DFT results

| Compound | Symmetry | Theory | Elastic modulus C33 [GPa] | Elastic modulus C44 [GPa] | VRH Poisson's ratio | Longitudinal sound velocity v_l (polycrystalline) [km/s] | Transverse acoustic velocity v_T in polycrystalline form [km/s] | Debye temperature Θ_D from the average sound velocity [K] |
|---|---|---|---|---|---|---|---|---|
| Ga2GeTe | I-42d | DFT-LDA | 88.67 | 41.68 | 0.252 | 4.257 | 2.450 | 274.9 |
| NbIr5Al4 | P4/mmm | DFT (PBEsol) | 395.4 | 153.3 | 0.270 | 5.621 | 3.157 | 436.1 |